Crystal	Space group	Functional	ρ × λ (worst axis) [×10⁻¹⁶ Ω m²]
Sc₃Ag₂Ga₄	C2/m	r2SCAN	22.3